Computed values

Crystal & Space group & Case & Theory & Electron affinity [eV] \\
\hline
Ga2S2Se & Imm2 & (100) surface, 5.6 Å film & DFT-PBE & 4.2 \\